First-principles data

We ran HSE06 on Na3VSeS3 in P21 and found that its calculated least direct gap is 1.79 eV.